Simulation summary

Task: estimate the DFT-r2SCAN result for Y₂Co₂Zn₃ in C2/m.
Answer: C11 132 GPa, C12 50.0 GPa, C13 69.9 GPa, C22 154 GPa, C23 68.4 GPa and C33 142 GPa

Q: What does DFT-r2SCAN give for Th(CO₃)₂ in C2/c?
A: The cell volume per atom is 11.8 Å3/atom.